DFT results

| Crystal | Symmetry | Case | Method | (0001) out-of-plane strain [%] |
|---|---|---|---|---|
| TiSnPtS6 | R3 | -1.2% biaxial strain in the (0001) plane | r2SCAN+D3(BJ) | 1.195 |
| ZrS₂ | P6₃mc, #186 | under biaxial strain of -1.5% in the (0001) plane | HSE06+D3 | 0.698 |